Calculated properties

At the HISS level, a nitrogen interstitial (Nᵢ) in ordered Hf₀.₅Zr₀.₅O₂ (Pc) (net spin 0 μB at charge +3 and 1 μB at charge +2, in a metastable form at charge +3) (remark: the host also self-traps holes; such values missed their lab check) shows a vertical optical transition energy for hole ionization at q = +3 of 3.02 eV.
At the r2SCAN meta-GGA level, carbon incorporated on the selenium sublattice (C(Se)) in ordered ZnSe₀.₂₅S₀.₇₅ (P-43m) (an ordered alloy) (remark: the spin is unsure) shows a no. of unpaired e⁻ (charge +4) of 0.0, a no. of unpaired e⁻ (charge +3) of 1, a no. of unpaired e⁻ (charge +2) of 2, a no. of unpaired e⁻ (charge 0) of 2, a no. of unpaired e⁻ (charge -1) of 1 and a no. of unpaired e⁻ (charge -2) of 0.0.
At the HSE06-D3(BJ)//r2SCAN+rVV10 level, the reaction In-O-H* + InMe3 → In-O-InMe2* + CH4 (next cycle's ligand exchange; following O-H* + InMe3 → O-InMe2* + CH4 and then O-InMe2* + H2O → O-InMe(OH)* + CH4 and then O-InMe(OH)* + H2O → O-In(OH)2* + CH4; the grafted In is bonded to one O and one OH of the surface) on SiO₂(101) (α-cristobalite, 4.9 single silanols/nm²) (1.63 nm² cell) (remark: not checked against measurements; the reference surface relaxed to a lower form; the starting fragment isn't quite the equation's) shows an energy change on reactant adsorption (adsorbed minus separated) of -0.87 eV.
According to GGA-PBEsol, the symmetric Σ17 (530)[001] tilt boundary in bcc Mo with Mn atoms at the interface (1.15 solute atoms per nm²) (remark: the same calculation in r2SCAN missed its lab check) has a most negative segregation energy among the sites, from the most stable site in bulk Mo (negative = attractive) of -0.66 eV.
According to HSE06 hybrid DFT, Pb on Cd's site in zinc-blende CdTe (F-43m) (remark: spin-orbit coupling matters here, and is left out) has a (+/0) charge transition level above the VBM of 0.51 eV and a (+/0) charge transition level below the CBM of 1.07 eV.
At the r2SCAN meta-GGA level, a Ga atom (bonded to 4 O; 3.22 Å from the defect) at an O vacancy with one H 2.3 Å away (charge -1; as H on metal; the missing O was bonded to 2 In and 1 Ga; the metals nearest to the vacant site are Ga at 1.4 Å, In at 1.8 Å, In at 2.2 Å, Ga at 3.3 Å and Zn at 3.5 Å) in a-InGaZnO₄ (cooling rate 3 K/ps) (remark: such values missed their lab check; a learned potential made the glass; metals trap two of the electrons, and in HSE06 such forms are almost never as stable as charge +1; the sign means little, as η is near 1) shows a gallium-71 quadrupolar coupling C_Q of 15.0 MHz and an electric field gradient asymmetry parameter of 0.98.
According to r2SCAN + one-dimensional multiphonon theory with HSE06 coupling, Pt on Ti's site in rutile TiO2 (P42/mnm) (net spin 0 μB at charge 0 and 1 μB at charge -1) (remark: depends on the cell's size; from an extrapolated curve; such values missed their lab check badly, and real capture can be far faster) has a direct nonradiative multiphonon electron capture cross section at T = 300 K, initial charge state 0 of 4.5e-16 cm².
At the r2SCAN+rVV10 level, an S atom (in F4S, which has no bond to the surface; bonded to 4 F) of reacted SF6 (split into F4S (with no bond to the surface) and 2 × F (on Si)) on Si(100)-(2×1), with one F on each dimer atom (coverage 0.85 per nm²) (remark: other products may be lower) shows a smallest bond length d(S–F) of 1.55 Å, a length of the longest sulfur–fluorine bond of 1.75 Å and a height along the surface normal, measured from the adsorbate-free slab's topmost heavy atom of 1.5 Å.
At the r2SCAN meta-GGA level, a-La₂O₃/a-HfO₂ interface with a nearby oxygen vacancy (1.3 Å into the amorphous HfO2 from interface 1, at a site bonded to 3 Hf + 1 La) (remark: one site in one model; a nearby site is lower; a lower state of another sort isn't counted; includes a wider rearrangement of the stack; the same calculation in HSE06 missed its lab check) shows an effective correlation energy U_eff at charge state 0 of 0.72 eV.
At the r2SCAN meta-GGA level, an In atom (with a share of the trapped electrons; neighbours O at 2.16, 2.19, 2.24 and 2.24 Å; nearest metal In at 3.16 Å; 1.96 Å from the defect) at an O vacancy holding one H (charge -1; as H on metal; the missing O was bonded to 3 In and 1 Zn; nearest metals In at 2.0 Å, In at 2.0 Å, Zn at 2.3 Å, In at 2.7 Å and Zn at 3.2 Å) in amorphous In-Ga-Zn-O (In:Ga:Zn = 4:2:3) (remark: not checked against measurements; a learned potential made the glass; it may ionize in a larger cell; metals trap two of the electrons, and in HSE06 such forms are almost never as stable as charge +1; without the cell's charged background, about 0.2 eV higher per unit of positive charge; with the core hole its sign may differ) shows an In 1s binding energy shift without final-state effects, relative to the In average in the defect-free film of -0.13 eV and an In 1s BE shift (initial state only, same atom, defective minus pristine) of 0.02 eV.
According to LAK on r2SCAN geometries, a Zn atom (bonded to 3 O; to 4 O without the defect; 3.82 Å from the defect) at interstitial H (charge -1; as a hydroxyl; nearest metals Zn at 2.5 Å, Zn at 2.5 Å, In at 2.7 Å, Zn at 2.7 Å and Zn at 2.8 Å) in amorphous In-Ga-Zn-O (In:Ga:Zn = 1:1:4) (remark: such values missed their lab check; a learned potential made the glass; metals trap two of the electrons, and in HSE06 such forms are almost never as stable as charge +1; includes a lasting rearrangement of the glass) has a ⁶⁷Zn quadrupolar coupling constant C_Q of 50.9 MHz.
At the harmonic transition-state theory on optB88-vdW//rev-vdW-DF2 level, the reaction Ti(N(CH3)2)2Cl2* → Ti(N(CH3)2)2Cl* + Cl* on Al-terminated γ-TiAl(110) precovered with 7.3 Cl per nm² (1.37 nm² cell) (remark: the same calculation in rev-vdW-DF2 missed its lab check on clean surfaces' barriers; the surface itself rearranges; the layer rearranges into a lower form than its reference; the layer has a lower arrangement that the search missed; the saddle has no imaginary mode on a rigid slab; counts from the reactant's rearranged layer; the top may be too high, as its layer is in a higher form than the reactant's; the search may have missed a lower arrangement of the layer; may include a further rebuilding of the surface; the layer is metastable; may be too fast, as any rise to the separated fragments isn't counted) shows a log10 of the forward rate constant in s⁻¹ at 200 °C of -0.3, a log10 of the forward rate constant in s⁻¹ at 300 °C of 1.0 and a log10 of the forward rate constant in s⁻¹ at 400 °C of 2.0.
According to ωB97M-V/SMD//B3LYP-D4, the Ge-Ge bond oxidation by aqueous H₂O₂ in wet etching of germanium (modeled as a Ge(GeH₃)(OH)F-GeH₃ cluster) (3 further explicit waters, etchant at 1 mol/L, multistep oxidation) (remark: this method missed its lab check) has an electronic energy of the reactant complex relative to the isolated reactants of -40.2 kJ/mol, an electronic energy change from the isolated reactants to the first TS (germanium–oxygen bond formation and 2 hydrogen transfers) of 12.4 kJ/mol, an electronic energy of the adduct intermediate relative to the separated reactants of 3.0 kJ/mol, an electronic energy of the second transition state relative to the separated reactants (Ge-O forms, Ge-Ge breaks and O-O breaks) of 58.5 kJ/mol and an electronic energy of the product complex relative to the isolated reactants of -420.3 kJ/mol.
According to LAK with a full core hole on r2SCAN geometries, an O atom (neighbours Ga at 1.89 Å (which has 4 O), Zn at 1.96 Å (4 O), Zn at 2.07 Å (4 O), In at 2.38 Å (3 O); 3.18 Å from the defect) at an O vacancy (charge 0; the missing O was bonded to 2 In and 2 Zn; nearest metals In at 1.6 Å, Zn at 1.8 Å, In at 2.3 Å, Zn at 2.5 Å and Zn at 3.4 Å) in amorphous In-Ga-Zn-O (In:Ga:Zn = 2:1:3) (1 eV broadening, energy scale calibrated to ZnO's measured peak) (remark: such values missed their lab check; a learned potential made the glass) has an oxygen K-edge photoabsorption onset (defined by σ reaching 0.25 Mb) of 531.83 eV, an intensity-weighted mean energy of the O K-edge absorption (528–548 eV) of 538.42 eV, an O K-edge NEXAFS peak position (1st of 4) of 535.6 eV, an absorption peak position E_peak at the O K edge (peak 2 of 4) of 539.5 eV, a hν at O K-edge XAS peak 3 of 4 of 544.8 eV and an O K-edge XANES peak energy (peak 4 of 4) of 546.6 eV.
At the LAK on r2SCAN geometries level, an In atom (bonded to 5 O; 2.89 Å from the defect) at interstitial H (charge -1; as H on metal; nearest metals Ga at 1.6 Å, In at 2.9 Å, In at 3.1 Å, Zn at 3.2 Å and In at 3.3 Å) in amorphous In-Ga-Zn-O (In:Ga:Zn = 10:1:1) (remark: such values missed their lab check, which had only other elements; a learned potential made the glass; the structure isn't a minimum in HSE06; usually not the lowest form at this charge) shows a ¹¹⁵In NMR quadrupolar coupling parameter C_Q of 287 MHz.
According to r2SCAN meta-GGA, one impact of a neutral 50 eV Ar atom on bare Ge(100)-p(2×2) surface with asymmetric dimers (incident along the normal, on a line that passes 0.78 Å from Ge 3.0 Å below the top and 1.28 Å from Ge 4.4 Å below the top, slab at 0 K, at the moment of the greatest force on the projectile) (remark: not checked against measurements; one trajectory, not a mean) has a potential energy relative to the slab at rest and the projectile at infinity of 24.03 eV.
According to RPBE//rev-vdW-DF2, the reaction Cu(hfac)(vtms)* → Cu(vtms)* + hfac* on Al-terminated θ-CuAl2(001) precovered with 5.5 C2H5 per nm² (1.83 nm² cell, hfac: hexafluoroacetylacetonate, vtms: vinyltrimethylsilane, SiC5H12) (remark: the surface itself rearranges; the layer rearranges into a higher form than its reference, and a lower one may exist; no saddle was found on the path; it binds differently on the clean surface) has a ΔE_max of the proposed path (covered − clean surface, gas-phase reference) of 5.40 eV.
According to r2SCAN+rVV10, an O atom (in C5H7O2; bonded to C, and to C of the surface) of reacted acetylacetone (enol) (split into C5H7O2 (on C) and H (on C)) on clean diamond(100) in the symmetric-dimer (2×1) structure (coverage 0.99 per nm²) (remark: other products may be lower) has a d_O-C of 1.44 Å, an interatomic distance of the O-C bond (adsorbate to substrate) of 1.41 Å and a height along the surface normal, measured from the adsorbate-free slab's topmost heavy atom of 1.4 Å.
According to HSE06 hybrid DFT, a defect pair of nitrogen incorporated on the oxygen sublattice and nitrogen incorporated on the oxygen sublattice (N(O)–N(O)) in hexagonal lanthanum oxide (charge +2, spin 1, on the O site with 6 La at a mean 2.73 Å and the O site with 4 La at a mean 2.39 Å, about Cs symmetry, nucleus: O with 6 La at 2.61 to 2.88 Å, 4.11 Å from the atom with the most spin, mean of 2 alike) has a ¹⁷O HFC principal value Aii (lowest in magnitude) of -0.15 MHz, a ¹⁷O HFC principal value Aii (second largest in magnitude) of -0.28 MHz, a largest-magnitude principal value of the ¹⁷O hyperfine tensor of -2.18 MHz and a core spin-polarisation contribution to A_iso(¹⁷O) of 0.41 MHz.
According to LAK on r2SCAN geometries, a Ga atom (with a share of the trapped electrons; neighbours O at 1.87, 1.91 and 1.97 Å; nearest metal Ga at 2.40 Å; 1.56 Å from the defect) at an O vacancy holding one H (charge -1; as H on metal; the missing O was bonded to 3 Ga; nearest metals Ga at 1.6 Å, Ga at 1.7 Å, Ga at 2.1 Å, Ga at 3.2 Å and Ga at 3.6 Å) in amorphous oxide of Ga and Zn in the atomic ratio 5:1 (remark: such values missed their lab check; a learned potential made the glass; metals trap two of the electrons) has a gallium-71 quadrupolar coupling C_Q of -33.0 MHz and an electric field gradient asymmetry parameter of 0.70.
At the LC-ωPBE-D3(BJ)/SMD//B3LYP-D4 level, H₃O⁺-mediated Sn–O bond hydrolysis in Sn(OH)–OSnOH (SnO cluster model) in aqueous solution (3 further explicit waters, etchant at 1 mol/L, hydrolysis) (remark: this method missed its lab check; the change with temperature is unreliable; rough, as its top isn't a saddle; the metal has fewer neighbors than in many solids, so may react far more easily than its film; the metal may hold too few waters; ωB97M-V's barriers on metals are below measured ones; forms with a further bridge, which can be much lower, were left out) shows a log₁₀(k_TST/s⁻¹) per bond (80 °C, [etchant] = 1 M) of 7.4 and a log₁₀(k_TST/s⁻¹) per bond (160 °C, [etchant] = 1 M) of 8.4.
According to optB88-vdW//rev-vdW-DF2, the elementary step Ru(acac)2(CO)₂(ads) → Ru(acac)(CO)₂(ads) + acac(ads) on O-precovered Ru(10-15) (5.9 O/nm²) (1.69 nm² cell, acac: acetylacetonate) (remark: the same calculation in rev-vdW-DF2 missed its lab check on clean surfaces' barriers; the layer rearranges into a higher form than its reference, and a lower one may exist; the search may have missed a lower arrangement of the layer; DFT didn't follow the whole path) has an intrinsic activation energy of the surface step, from the adsorbed reactant of 1.11 eV and a TS energy vs. gas-phase reactant of -1.03 eV.
According to LAK on r2SCAN geometries, an O atom (bonded to 4 In at 2.13 to 2.32 Å) in amorphous In-Zn oxide (In:Zn = 5:1) (defect-free, quenched sample 5) (remark: such values missed their lab check; a learned potential made the glass) has a ¹⁷O quadrupolar coupling constant C_Q of -3.23 MHz.
At the RPBE//r2SCAN+rVV10 level, the reaction Al* + 3 F* + 3 NH3(g) → Al vacancy + Al(NH2)3(g) + 3 HF(g) at a top Al atom (originally bonded to 3 O and 3 F) on fluorine-passivated α-Al₂O₃(0001) with 15.3 fluorine atoms per nm² (1.37 nm² cell) (remark: r2SCAN+rVV10 missed its lab check on which materials etch) shows a net reaction energy per atom removed of 5.46 eV.
According to DFT-LDA, an antiparallel bilayer of GaSe-type InS on ZrSe2 sliding from AbC AccA to AbC BaaB stacking (sites lettered from the bottom, anions in capitals, strained to a common lattice) (remark: not checked against measurements; the LDA lacks long-range dispersion) has an interlayer binding energy (in AbC AccA stacking) of 11.36 meV/Å².
According to r2SCAN on HSE06 geometries, C on N's site next to a vacancy of N in BN (F-43m) (charge +1, spin 1/2, about Cs symmetry, nucleus: C with 4 B at 1.49 to 1.62 Å, part of the defect, 4.1 Å from the atom with the most spin) (remark: in a test radical the isotropic part was over 25% off the all-electron value) has an isotropic HFCC for ¹³C of 3.02 MHz and a b(¹³C) (where A∥ = a + 2b) of 5.09 MHz.
According to a mean-field microkinetic model on rev-vdW-DF2 (worse than guessing on published processes), three-step thermal ALD of Ti₅Si₃ with TiCl₄, SiCl₄ and H₂ pulses, in that order, on Ti₅Si₃(0001) with mixed Si–Ti termination (doses: 10 Pa for 2 s then 100 Pa for 10 s then 100 Pa for 10 s, with 5 s purges) (remark: this model missed its lab check; some by-products' volatility is assumed; no growth of Ti5Si3; that may be false, as this functional puts deposition too far uphill) has a net growth per cycle (GPC) of Si at 100 °C of 0.00 atoms/nm² and a net growth per cycle (GPC) of Ti at 100 °C of 0.00 atoms/nm².
At the LAK with a full core hole on r2SCAN geometries level, an O atom (neighbours Ga at 1.79 Å (which has 4 O), Ga at 1.87 Å (4 O), Ga at 2.08 Å (5 O)) in amorphous oxide of In and Ga in the atomic ratio 1:2 (defect-free, quenched sample 4, 1 eV broadening, energy scale calibrated to ZnO's measured peak) (remark: such values missed their lab check; a learned potential made the glass) shows an oxygen K-edge photoabsorption onset (defined by σ reaching 0.25 Mb) of 532.57 eV, an intensity-weighted mean energy of the O K-edge absorption (528–548 eV) of 539.11 eV, an O K-edge NEXAFS peak position (1st of 4) of 536.1 eV, an absorption peak position E_peak at the O K edge (peak 2 of 4) of 539.5 eV, a hν at O K-edge XAS peak 3 of 4 of 544.3 eV and an O K-edge XANES peak energy (peak 4 of 4) of 547.2 eV.
At the harmonic transition-state theory on rev-vdW-DF2 level, the reaction Rh(MeCp)(chd)* → Rh(MeCp)* + chd* on Rh(211) precovered with 1.7 (MeCp) per nm² (1.78 nm² cell, chd: 1,3-cyclohexadiene) (remark: this method missed its lab check on clean surfaces' barriers; an adsorbed state may be short-lived; the layer has a lower arrangement that the search missed; DFT didn't follow the whole path; may be too fast, as any rise to the separated fragments isn't counted) shows a log10 of the forward rate constant in s⁻¹ at 200 °C of -3.1, a log10 of the forward rate constant in s⁻¹ at 300 °C of -0.3 and a log10 of the forward rate constant in s⁻¹ at 400 °C of 1.6.
At the r2SCAN on HSE06 geometries level, a defect pair of an oxygen interstitial and antisite silicon on the carbon sublattice (Oᵢ–Si(C)) in 4H-silicon carbide (4H polytype, charge +1, spin 1/2, on the quasi-cubic site of C, about C1 symmetry, nucleus: Si with 1 O at 1.65 Å and 3 C at 1.85 to 1.86 Å, 2.79 Å from the atom with the most spin) (remark: this charge is never the stable one; the isotropic part lacks core polarization) shows a ²⁹Si isotropic hyperfine coupling constant of -49.6 MHz and a ²⁹Si dipolar hyperfine coupling T (A∥ = a_iso + 2T) of -5.62 MHz.
According to ωB97M-V/SMD//B3LYP-D4 with 12 explicit outer waters, the aqueous equilibrium [Ba(C2H3O2)(H2O)8]⁺ ⇌ [Ba(C2H3O2)(OH)(H2O)5] + 2 H2O + H⁺ (ligand, in any protonation state: acetate) (remark: this method missed its lab check; the method's mean absolute error on like measurements is 1.6 log units) has a −log Ka at 25 °C of 14.7 and a standard-state reaction Gibbs free energy (25 °C) of 83.9 kJ/mol.
At the r2SCAN meta-GGA level, decohesion between adjacent (100) planes in Cu3 Sn1 (Pmmn) (D0a structure, axes b < c < a, cut between atomic planes 1.35 Å apart, with Cu and Sn outermost on one side and Cu on the other) shows an energy per unit area to pull the two half-crystals rigidly apart by 1.4 Å of 1.755 J m⁻², an energy per unit area to pull the two half-crystals rigidly apart by 1.9 Å of 2.156 J m⁻², an energy per unit area to pull the two half-crystals rigidly apart by 2.6 Å of 2.510 J m⁻², an energy per unit area to pull the two half-crystals rigidly apart by 3.6 Å of 2.634 J m⁻² and an unrelaxed cleavage energy at full separation of 2.665 J m⁻².